DFT results

1. Sr2PdAg3Ga4 (space group P-4m2): r2SCAN unsigned quadrupole coupling constant (QCC) of Pd 65.2 MHz, highest-frequency Pd NQR line 19.6 MHz
2. ordered Rb0.5Na0.5FeI4 (space group No. 147): r2SCAN+U+rVV10 unsigned quadrupole coupling constant (QCC) of Na 0.234 MHz, highest-frequency Na NQR line 0.117 MHz, Vzz(Fe) -0.24 ×10²¹ V/m², asymmetry parameter η of the Fe EFG tensor 0.40